Simulation summary

At the HSE06 hybrid DFT level, a Mg vacancy in Mg2Sn2As3P [C2] (remark: further charges may be stable) shows a (2+/1+) level relative to the valence band maximum of 0.37 eV, a (2+/1+) level's depth below the conduction band minimum of 1.12 eV, a (1+/0) level relative to the valence band maximum of 0.58 eV, a donor ionization energy (1+/0) of 0.91 eV, a (0/2-) level relative to the valence band maximum of 0.73 eV and a (0/2-) level's depth below the conduction band minimum of 0.75 eV.